First-principles data

Ca3La5Te8 [R-3m] | r²SCAN+rVV10 | bulk modulus 53 GPa
Nb2Pd3S8 [Pbam, no. 55] | r2SCAN | bulk modulus 28 GPa
BaGe2As2 [P42mc] | r²SCAN+rVV10 | bulk modulus 52 GPa
Ag4ZnGa7 [P-3m1, no. 164] | r2SCAN | bulk modulus 80 GPa
Co3(BO3)(PO4) [Cm] | r²SCAN+U | bulk modulus 108 GPa
MnRhZn4 [Immm, no. 71] | r2SCAN | bulk modulus 132 GPa
BaCaMg2Rh [P4/mmm, no. 123] | r2SCAN | bulk modulus 36 GPa
Sr2CaPd3Bi4 [P-4m2] | r²SCAN+rVV10 | bulk modulus 60 GPa
HfTiPd6 [P4/mmm, no. 123] | r2SCAN | bulk modulus 196 GPa
A15 Mo3Si [Pm-3n] | r2SCAN | bulk modulus 265 GPa
Ba2CuGeSi2 [Fmmm, no. 69] | r2SCAN | bulk modulus 56 GPa
LaCoTeO6 [P312, no. 149] | r²SCAN+U | bulk modulus 155 GPa
C10H7NS [P-1, no. 2] | r²SCAN+rVV10 | bulk modulus 11 GPa
K2MnP2O7 [P21/c, no. 14] | r²SCAN+U | bulk modulus 61 GPa
Fe3GaB [C2/m, no. 12] | r2SCAN | bulk modulus 164 GPa
Ti4Ta2Nb2W [P-1] | r2SCAN | bulk modulus 157 GPa